First-principles data

ordered GaAs₀.₈₇₅P₀.₁₂₅(100) slab (#216) | r²SCAN | surface energy 1.00 J m⁻²
pyrite-type OsSe₂(110) slab | r²SCAN | surface energy 1.49 J m⁻²
Sc₂Fe₃Si(20-23) slab (#194) | r²SCAN | surface energy 2.10 J m⁻²
Ta₄BeAl(310) slab (#124) | r²SCAN | surface energy 2.99 J m⁻²
Ca2RhAl3 (P63/mmc), (21-30) surface | r²SCAN | surface energy 1.08 J m⁻²
Sr₃Nb₄O₁₂(310) slab (#204) | r²SCAN | surface energy 1.34 J m⁻²
Sc₂AlB₂(061) slab (#65) | r²SCAN | surface energy 1.81 J m⁻²
Sc₂PdAl(311) slab (#225) | r²SCAN (remark: perhaps lowered by a distortion) | surface energy 1.46 J m⁻²
CaHf₄Se₈(01-15) slab (#166) | r²SCAN | surface energy 0.43 J m⁻²
FeCo3Al2 (P-3m1), (11-20) surface | r²SCAN | surface energy 2.43 J m⁻²
filled β-Mn-type Mo₃Pd₂N(110) slab | r²SCAN | surface energy 2.57 J m⁻²
Sr₃Ga₂P₄(101) slab (#15) | r²SCAN | surface energy 0.51 J m⁻²
Sr₃Sn₂O₇(100) slab (#63) | r²SCAN | surface energy 0.83 J m⁻²
Cu13Al3 (P4/mmm), (114) surface | r²SCAN | surface energy 1.50 J m⁻²
Cu3SbS3 (P212121), (011) surface | r2SCAN+rVV10 (remark: perhaps lowered by a distortion) | surface energy 0.56 J m⁻²
CaPb3Se4 (Cmmm), (201) surface | r2SCAN+rVV10 | surface energy 0.40 J m⁻²
TiSe₃(102) slab (#11) | r2SCAN+rVV10 | surface energy 0.31 J m⁻²
ZnHPO₄·H₂O(10-1) slab (#1) | r2SCAN+rVV10 | surface energy 0.53 J m⁻²
RbBiTe₂(10-14) slab (#166) | r2SCAN+rVV10 | surface energy 0.28 J m⁻²
MgAgSb (F-43m), (110) surface | r²SCAN | surface energy 0.68 J m⁻²
LaGaSe₂(0001) slab (#166) | r²SCAN (remark: may be polar) | surface energy 0.66 J m⁻²
Mg₂CdO₃(110) slab (#139) | r2SCAN+rVV10 | surface energy 0.86 J m⁻²
Mg₂GeO₄(100) slab (#227) | r²SCAN | surface energy 1.66 J m⁻²
DyTaN₂(111) slab (#62) | r²SCAN | surface energy 1.82 J m⁻²